- zirconium dibromide (R-3): HSE06 (remark: doubtful: it includes the strain energy of another functional's geometry) formation energy -1.42 eV per atom; vs measured: ZrBr2 (phase not stated): formation enthalpy -96.7 kcal/mol (298 K)
- Y6C2NTe3 (C2/m): HSE06 (remark: doubtful: it includes the strain energy of another functional's geometry) formation energy -1.25 eV per atom
- Ni7Pt4Fe5 (Pmmm): r2SCAN formation energy -0.24 eV per atom
- TiCd2Li2 (P4/m): LDA (remark: doubtful: it includes the strain energy of another functional's geometry) formation energy 0.00 eV per atom
- K2Pb2AsSb (P3m1): OFR2 (remark: doubtful: it includes the strain energy of another functional's geometry) formation energy -0.37 eV per atom
- Ca2PtAu (P21/m): PET-MAD-S 1.6 (machine-learned potential) formation energy -0.92 eV per atom
- BiTeS (C2/m): PBEsol (remark: doubtful: the k-mesh, or the interpolation on it, may be too coarse) formation energy -0.24 eV per atom
- Cu6Pd2Sn3 (C2/m): HSE06 formation energy -0.21 eV per atom